Calculated properties

Compound & Case & Method & Remark & Result \\
\hline
dehydrated a-SiO2 (strained, exposed Si sites, 1.4 free OH nm⁻²) & C atom (in C4F6; bonded to 2 F and C) of reacted hexafluorobutadiene (inserted into a surface Si-O bond), coverage = 0.69/nm2 & HSE06 ΔSCF on r2SCAN+rVV10 geometries & its lab check passed, but had no case like this; one small patch, and a learned potential made the glass; the surface is metastable, as it has a lower form; other products may be lower & E_B(C 1s) (adsorbate-free surface E_vac = 0, calibrated to one experimental line) 295.64 eV \\
clean Mo(110) & C atom (bonded to O and Ru, and to 3 Mo of the surface; one of 3 alike) of intact adsorbed tricarbonyl(2,3-dimethylbutadiene)ruthenium, coverage = 0.89/nm2 & RPBE ΔSCF on r2SCAN+rVV10 geometries & its lab check passed, but had no case like this; at best metastable, as a reacted form is lower & C 1s core-level binding energy (CLBE, Fermi-level reference, aligned to one measured peak) 284.77 eV \\
O-precovered Ru(0001) (0.25 ML, hcp sites, 2×2) & C atom (bonded to H, 2 C and Hf; one of 10 alike) of intact adsorbed HfCp2Cl2, coverage = 0.99/nm2 & r2SCAN ΔSCF on r2SCAN+rVV10 geometries & its lab check passed, but had no case like this & C 1s core-level binding energy (CLBE, Fermi-level reference, aligned to one measured peak) 284.40 eV \\
Si(100)-(2×1), with one OH and one H on each dimer, and every OH on the same side of the row & C atom (in C12H33HfN4; bonded to 3 H and C; C-C 1.51 Å) of reacted Hf(NEtMe)4 (turned into C12H33HfN4 (with H from the slab, on O)), coverage 0.42 per nm² & HSE06 ΔSCF on r2SCAN+rVV10 geometries & its lab check passed, but had no case like this; other products may be lower & E_B(C 1s) (adsorbate-free surface E_vac = 0, calibrated to one experimental line) 289.76 eV \\